r2SCAN+rVV10 predicts that the band of the bend of OH bonded to Si (mixed with the Si-O stretch of OH bonded to Si; motion of the slab's own bonds; the lower in wavenumber of 2 such; one mode per cell) at the reacting site before the step O-SiMe3* + AlMe3 → O-AlMe2* + SiMe4 (earlier: SiMe3(NMe2) binds at O-H and loses NMe2 as HNMe2) on SiO2(101) (α-cristobalite, 4.9 single silanols/nm²) (1.6 nm² supercell) has a proportion of the band due to the named motion of 39 %.

hybrid DFT (HSE06) predicts that the chlorine-on-oxygen substitutional defect in amorphous indium-gallium-zinc oxide (In:Ga:Zn molar ratio of 4:2:3) (O site, originally CN = 3 with r(O–In) = 2.10, 2.11, 2.18 Å, EC − EF = 0, w.r.t. ½Cl2 and ½O2) (remark: a learned potential made the glass; not checked against measurements; one site in one model; may include the glass's own relaxation) has a charged-state formation energy (q = -1) of 2.69 eV.

harmonic transition-state theory on RPBE//rev-vdW-DF2 predicts that SiH3N(CH3)2* dissociation to N(CH3)2* and SiH3* on the Si-terminated TaSi2(10-12) surface at a precoverage of 7.9 Br nm⁻² (1.53 nm² surface supercell) (remark: the layer has a lower arrangement that the search missed; the saddle has no imaginary mode on a rigid slab; the surface itself rearranges; the layer rearranges into a higher form than its reference, and a lower one may exist; may include a further rebuilding of the surface; a lower path, on which other bonds change too, may exist; may be too fast, as any rise to the separated fragments isn't counted) has a log10 of the reactive sticking probability at 300 °C, assuming no blocking by the layer of -52.7.

rev-vdW-DF2 gives atomic hydrogen adsorbed on ruthenium (0001) with CH2CHCH2 preadsorbed at 2.9 per nm² (1.02 nm² surface supercell) (remark: this method missed its lab check on clean surfaces) a ΔEf (vs. H2(g)) of -0.59 eV and a shift in adsorption energy vs. the clean surface (positive if weaker) of 0.03 eV.

HSE06 on r2SCAN geometries predicts that a Ga atom (bonded to 4 O; 2.67 Å from the defect) at interstitial H (charge +1; as a hydroxyl; nearest metals Zn at 2.5 Å, Ga at 2.5 Å, Ga at 2.6 Å, Zn at 2.6 Å and Ga at 2.7 Å) in amorphous 1:4:1 indium-gallium-zinc oxide (remark: such values missed their lab check; a learned potential made the glass) has a ⁷¹Ga C_Q of 7.4 MHz.

r2SCAN with half a core hole predicts that an O atom (neighbours Ga at 1.82 Å (which has 4 O), Zn at 1.95 Å (4 O), In at 2.11 Å (5 O)) in amorphous 1:1:2 indium-gallium-zinc oxide (defect-free, melt-quenched sample 5, broadened by 1 eV, energy scale aligned to the experimental peak of ZnO) (remark: such values missed their lab check; a learned potential made the glass) has an O K-edge onset energy (σ = 0.25 Mb) of 531.80 eV, a centroid energy of the O K-edge absorption spectrum between 528 and 548 eV of 538.92 eV, an oxygen K-edge absorption peak energy (1st of 2 peaks) of 537.0 eV and an O K-edge absorption peak energy (2nd of 2 peaks) of 544.9 eV.

PBEsol ΔSCF on r2SCAN geometries gives Mg substituting for Al complexed with Sr substituting for La (Mg_Al–Sr_La) in rhombohedral perovskite lanthanum aluminum oxide (charge 0, atom: Mg with 6 O at 1.96 to 2.19 Å, part of the defect) (remark: such values missed their lab check, which had only other elements; the frozen core may make Mg's shifts 10 to 20% too large) a Mg 2p binding energy minus that of magnesium substituting for aluminum in charge state -1 of 0.49 eV.

ωB97M-V//r2SCAN+rVV10 gives the reaction Hf(HCOO)3* + F* + HCOOH(g) → Hf(HCOO)4* + HF(g) at a top Hf atom (originally bonded to 6 F) on amorphous HfOF2 (surface unit cell of 1.39 nm²) (remark: not checked against measurements; one site of one small amorphous model) a ligand-uptake reaction energy of -0.05 eV.

ωB97M-V/SMD//B3LYP-D4 gives the aqueous cleavage of the Si-Br bond of Si(SiH3)3-Br (a cluster model of silicon after a halogen's etch) by F⁻ (3 further explicit waters, etchant at 1 mol/L, associative path) (remark: this method missed its lab check; the change with temperature is unreliable; rough, as its top isn't a saddle) a maximum Gibbs energy rise from the reactants or any minimum to a later transition state at 80 °C of 45.9 kJ mol⁻¹ and a log₁₀(k_TST/s⁻¹) per bond (80 °C, [etchant] = 1 M) of 6.1.

hybrid DFT (HSE06) gives Hf substituting for Si complexed with a N-site vacancy (Hf_Si–V_N) in β-trisilicon tetranitride in P6_3/m (N sublattice position coordinated by 3 Si atoms, mean separation 1.73 Å, total spin magnetization 0 μB (charge state +3), 1 μB (charge state +2), metastable state of the +2 defect) (remark: one charge is never the lowest (negative U)) a total mass-weighted distortion ΔQ (+3/+2) of 4.55 amu^½ Å and a peak atomic displacement for the +3/+2 charge-state pair of 0.72 angstrom.

r2SCAN on HSE06 geometries predicts that Ti substituting for Hf complexed with an O-site vacancy (Ti_Hf–V_O) in hafnon (hafnium(IV) silicate) (charge +1, spin 1/2, about Cs symmetry, nucleus: O with 1 Si at 1.65 Å, 1 Hf at 2.19 Å and 1 Ti at 2.19 Å, 2.19 Å from the atom with the most spin) has a ∫(ρ↑ − ρ↓) dV over the atom's Voronoi cell of 0.022 electrons.

HSE06 on r2SCAN geometries gives a Ga atom (bonded to 4 O; 2.97 Å from the defect) at interstitial H (charge -1; as H on metal; nearest metals In at 1.7 Å, Ga at 2.3 Å, Ga at 2.7 Å, Ga at 2.9 Å and Ga at 3.0 Å) in amorphous In-Ga oxide (In:Ga = 1:5) (remark: such values missed their lab check; a learned potential made the glass; usually not the lowest form at this charge; includes a lasting rearrangement of the glass) a ⁷¹Ga C_Q of -24.3 MHz.

LAK on r2SCAN geometries gives an In atom (bonded to 6 O; to 7 O without the defect; 2.44 Å from the defect) at an O vacancy (charge +2; the missing O was bonded to 3 In and 1 Zn; nearest metals In at 2.2 Å, In at 2.4 Å, In at 2.4 Å, Zn at 2.9 Å and Ga at 3.5 Å) in amorphous 2:1:1 indium-gallium-zinc oxide (remark: such values missed their lab check, which had only other elements; a learned potential made the glass; includes a lasting rearrangement of the glass) a C_Q (e²qQ/h) of ¹¹⁵In of -175 MHz.

RPBE//r2SCAN+rVV10 gives the reaction OH* + CF3COOH → O2CCF3* + H2O (surface group's replacement) on m-HfO2(-111) surface with mixed hydroxylation, 2.3 bridging and 2.3 terminal OH per nm² (surface cell area 1.31 nm²) (remark: not checked against measurements; a barrierless path may exist; a higher saddle may lie on the way; the saddle covers only a later part of the step; the saddle covers only part of the step; the saddle may be that of another motion) a reverse barrier from the adsorbed products of 0.32 eV.

ωB97M-V/SMD//B3LYP-D4 gives the first intermediate in the aqueous oxidation of the Ge-Ge bond of Ge(OH)2F-GeH3 (a cluster model of germanium) by peracetic acid (3 further explicit waters, etchant at 1 mol/L, multistep oxidation; at this point: adduct) a Wiberg bond index (WBI) for the Ge-Ge bond to the departing group of 0.91, an IAO-derived charge of the germanium center of 1.35 e and an IAO charge q(Ge) of the leaving atom of 0.29 e.

LAK on r2SCAN geometries predicts that 3C-SiC (F-43m) with Pb on 6.25% of the Si sites (3.0×10²¹ cm⁻³) (periodic array of neutral dopants, at the undoped r2SCAN lattice, no spin-orbit coupling) (remark: not checked against measurements) has a doping-induced shift of the lowest VBM-derived level of -0.804 eV, a spectral weight of the lowest VBM-derived level of 13 %, an energy shift upon doping of the second-lowest component of the split valence band maximum of 0.085 eV and a spectral weight (SW) of the second lowest of the levels split from the top of the valence band of 79 %.

HSE06 (partly with r2SCAN force constants) + T-matrix and Boltzmann transport gives Cu substituting for Ga (Cu_Ga) in corundum-type gallia (charge state 0, 2 unpaired spins, defect concentration 1e20 cm⁻³) (remark: the same calculation in r2SCAN missed its lab check; leaves out scattering by the defect's spin or reorientation) an average phonon-defect scattering rate at 1.5 THz of 0.13 ns⁻¹, an average phonon-defect scattering rate at 2 THz of 0.47 ns⁻¹, an average phonon-defect scattering rate at 3 THz of 2.9 ns⁻¹, an average phonon-defect scattering rate at 4 THz of 14 ns⁻¹, an average phonon-defect scattering rate at 6 THz of 17 ns⁻¹ and an average phonon-defect scattering rate at 8 THz of 14 ns⁻¹.

PBEsol on r2SCAN geometries gives Au on Ta's site in amorphous Ta39Al14N47 (mean over sites) (remark: not checked against measurements; a learned potential made the glass) a ΔE_sub, reference: bulk Au, bulk Ta of 2.69 eV.

r2SCAN+rVV10 gives single Ag adatom, θ-TaN(0001) with full NH coverage in place of the next N (remark: this method missed its lab check on barriers; the program warned about an electronic state; the slab's magnetism may be an artefact; an idealized termination) a lowest hopping diffusion barrier of 0.083 eV.

r2SCAN+rVV10 predicts that the band of the antisymmetric Ge-H stretch of GeH3 bonded to Sn (2 modes per cell) at the reacting site after the step Ge2H6(g) → GeH3* + GeH3* (at the two atoms of one dimer (bare Si and bare Sn)) on Si(001)-2×1 with adsorbed H on all spectator sites (2.4 nm² supercell) (remark: the product may have lower forms) has a mean bond distance of the stretching bonds of 1.529 angstrom and a Cartesian spring constant between the bonded atoms along the internuclear axis of 15.8 eV/Å².

DFT (r2SCAN) gives Ca at the coincidence interface of Mo(001) with TiN(001) (one solute atom per 0.79 nm², matched at 8:9 surface cells, rotated by 45°, TiN strained by -0.7% and -0.7%) (remark: not checked against measurements; an idealized interface, with no sites tried inside the TiN) a min E_seg vs. substitutional solute in bulk Mo (E_seg < 0: segregation favored) of -2.53 eV.

r2SCAN ΔSCF on r2SCAN+rVV10 geometries predicts that a surface Pt atom (bonded to 9 Pt, and to N of the adsorbate; 0.2 Å above the adsorbate-free surface's top heavy atom; one of 2 alike) beside intact adsorbed Hf(NMe2)4 on bare Pt(111) (coverage 0.94 per nm²) (remark: its lab check passed, but had no case like this) has a Pt 4f7/2 binding energy (referenced to the Fermi level, calibrated to one measured line) of 71.60 eV, a ΔBE(Pt 4f7/2) vs. the substrate peak of 0.54 eV, an initial-state Pt 4f7/2 chemical shift referenced to the substrate signal of 0.28 eV and a final-state (screening) contribution to the Pt 4f7/2 binding energy shift from the substrate line of 0.26 eV.

HSE06 on r2SCAN geometries gives As substituting for N at an a-type threading edge dislocation (TED) in aluminium nitride (AlN) in P6_3mc (Burgers vector 1/3⟨11-20⟩, line along [0001], glide plane (1-100), core structure: 4 ring, one defect per 10.0 Å of line) (remark: not checked against measurements) a thermodynamically stable defect charge state at the core, midgap Fermi level of 0.00 e, a lowest-formation-energy charge state in the bulk crystal, EF at midgap of 0.00 e, a (+2/0) transition level above the bulk valence band maximum for the defect at the dislocation core of 1.97 eV, a (0/-1) transition level above the bulk valence band maximum for the defect at the dislocation core of 3.67 eV, a (+2/+1) transition level above the bulk valence band maximum for the defect in bulk material of 0.50 eV and a (+1/0) transition level above the bulk valence band maximum for the defect in bulk material of 1.20 eV.

DFT (r2SCAN) gives an O-site vacancy complexed with H in an interstitial position (V_O–H_i) in anatase titanium(IV) oxide in I4_1/amd (charge +1, C2v symmetry, atom: the defect's H, with 3 Ti and 2 O as neighbours) (remark: the H fills the vacancy) a highest single-atom vibrational wavenumber with all other atoms frozen of 1269 1/cm, a single-atom vibrational frequency along the axis of intermediate stiffness with all other atoms frozen of 1015 1/cm and an Einstein wavenumber along the softest principal axis (all other atoms fixed) of 702 1/cm.

r2SCAN + T-matrix and Boltzmann transport gives La substituting for Be (La_Be) in wurtzite beryllium monoxide in P6_3mc (+1 charge state, 1 × 10²⁰ defects per cm³, excluding scattering by free carriers, isotropic average) (remark: this method missed its lab check on dopants that give free carriers; the defect's scattering is probably a little low) a κ_lat at 300 K with boundary scattering (L = 20 nm) of 38.4 W/mK, a κ_lat at 300 K with boundary scattering (L = 100 nm) of 72.6 W/mK and a κ_lat at 300 K with boundary scattering (L = 1000 nm) of 97.7 W/mK.

HSE06 on r2SCAN+rVV10 geometries gives polar orthorhombic (Pca21) HfO2 with Ti on 12.5% of the cation sites (clamped to the polar phase's (111) plane at -2% biaxial strain, in its own lowest orientation, one quasi-random Hf28Ti4O64 cell) (remark: not checked against measurements) a computed band-gap energy (counting any defect levels) of 4.69 eV.

RPBE//r2SCAN+rVV10 gives the reaction Cu(N2H4)2* + Cl* → Cu vacancy + CuCl(N2H4)2(g) at a top Cu atom (originally bonded to 3 Cl) on CuCl(110) surface (surface unit cell of 1.60 nm²) (remark: not checked against measurements; the whole slab distorted, so it may not be the real surface) an energy required for desorption of the etch product of 0.65 eV.

r2SCAN on HSE06 geometries predicts that F substituting for N complexed with Mn substituting for Ga (F_N–Mn_Ga) in gallium mononitride (GaN) (charge +2, spin 2, about Cs symmetry, nucleus: F with 3 Ga at 2.17 to 2.22 Å and 1 Mn at 2.29 Å, part of the defect, 2.29 Å from the atom with the most spin) has a ∫(ρ↑ − ρ↓) dV over the atom's Voronoi cell of 0.060 electrons.

HSE06 ΔSCF on r2SCAN+rVV10 geometries predicts that a surface As atom (bonded to 3 Ga, and to Cl of the adsorbate; 0.4 Å below the adsorbate-free surface's top heavy atom) beside reacted Cl2 (split into Cl (on As) and Cl (on Ga)) on clean (110) surface of GaAs (adsorption density 0.74 nm⁻²) (remark: its lab check passed, but had no case like this; other products may be lower) has a ΔBE(As 3d5/2) vs. the substrate peak of 1.23 eV.

DFT (r2SCAN) gives an O atom (bonded to 2 Ga and 1 Zn; 3.26 Å from the defect) at an O vacancy holding one H (charge -1; as H on metal; the missing O was bonded to 2 Ga and 1 Zn; nearest metals Ga at 1.8 Å, Ga at 1.9 Å, Ga at 3.1 Å, Ga at 3.1 Å and Zn at 3.3 Å) in gallium zinc oxide (amorphous, 2 Ga per 1 Zn) (remark: not checked against measurements; a learned potential made the glass; metals trap two of the electrons; without the cell's charged background, about 0.2 eV higher per unit of positive charge; with the core hole its sign may differ) an initial-state O 1s core-level binding energy shift relative to the O average in the defect-free film of -0.12 eV and a change in the atom's initial-state O 1s binding energy on introducing the defect of 0.09 eV.

rev-vdW-DF2 gives Ru(tmm)(CO)3 adsorbed on Al-terminated RuAl(100) precovered with 16.1 H per nm² (1.61 nm² cell, tmm: trimethylenemethane) a sum of net atomic Bader charges over the adsorbate of -1.44 e, a change in work function due to adsorption of -0.85 eV and a highest adsorbate normal-mode frequency (harmonic approximation) of 3134 1/cm.

LAK on r2SCAN geometries gives a Ga atom (with a share of the trapped electrons; neighbours O at 1.84, 1.88 and 1.94 Å; nearest metal In at 2.90 Å; 1.72 Å from the defect) at an O vacancy (charge 0; the missing O was bonded to 3 In and 1 Ga; nearest metals Ga at 1.7 Å, In at 1.9 Å, In at 2.4 Å, In at 2.9 Å and In at 3.5 Å) in amorphous 10:1:1 indium-gallium-zinc oxide (remark: such values missed their lab check; a learned potential made the glass) a ⁷¹Ga C_Q of 13.4 MHz and an EFG tensor asymmetry of 0.53.